Computed values

Formula & Space group & Method & Remark & Result & experimental value \\
\hline
ZnSrS2 & Pnma & DFT-HSE06 & - & computed lowest direct bandgap 3.44 eV & - \\
ZrN (zirconium mononitride) & P63/mmc & DFT-r2SCAN & - & calculated density 7.23 g/cm^3; E_compound − E_competing phases -92 meV per atom; cohesive energy 7.19 eV atom⁻¹; electronic density of states at the Fermi level N(EF) 0.10 per eV per atom & ZrN (NaCl type, Fm-3m): cohesive energy = 7.52 eV per atom; ZrN (phase not stated): density = 7.09 g/cm³ (cubic) \\
BCN & P-3m1 & DFT-r2SCAN & - & total magnetic moment per atom 0.00 μ_B/atom & - \\
CoVNb & Imma & DFT-PBEsol & - & shear modulus of elasticity 93 GPa; modulus of elasticity 245 GPa & - \\
Ti2Ba2O5 & P4/mmm & DFT-r2SCAN & - & incompressibility 132 GPa & - \\
SnPb2RbCs3Si & Cc & r2SCAN+rVV10 & - & total magnetic moment per atom 0.00 μ_B/atom & - \\
NaTlBr4 & P21/c & r2SCAN+rVV10 & - & shear modulus of elasticity 6 GPa; modulus of elasticity 15 GPa & - \\
Be4Mg3CO2N2 & R-3m & DFT-HSE06 & - & computed lowest direct bandgap 3.63 eV & - \\
Ba2AlNbO6 (barium aluminum niobate) & Fm-3m & DFT-r2SCAN & - & total magnetic moment per atom 0.00 μ_B/atom & - \\
IrScSi & Pnma & DFT-r2SCAN & - & calculated density 9.23 g/cm^3; E_compound − E_competing phases -116 meV per atom; cohesive energy 6.50 eV atom⁻¹; electronic density of states at the Fermi level N(EF) 0.26 per eV per atom & - \\
TiTaF7 & C2221 & r2SCAN+U+rVV10 & the magnetic order is undecided & maximum on-site magnetic moment 1.25 Bohr magnetons; saturation magnetisation μ_0M_s 0.19 T; FM stabilisation energy against the most favourable competing order 0.0 meV per magnetic atom & - \\
NiGeWO6 & P321 & r2SCAN+U & - & formation energy per atom -1.84 eV atom⁻¹ & - \\
Ti5Zr3Fe3Li4Na9O27 & P1 & DFT-r2SCAN & - & formation energy per atom -2.64 eV atom⁻¹ & - \\
MgBO2F & Pca21 & DFT-r2SCAN & - & volume per atom 10.0 Å3/atom & - \\
CdCaK2Sb2 & Pmc21 & DFT-HSE06 & - & computed lowest direct bandgap 1.02 eV & - \\
NiMo8Zr18Si & P-6m2 & DFT-r2SCAN & - & incompressibility 132 GPa & - \\